First-principles data

DFT-HSE06 predicts that the (010) surface of CaYPt2 in Amm2 (9.6 Å film) has a theoretical VBM–CBM gap of 0.00 eV.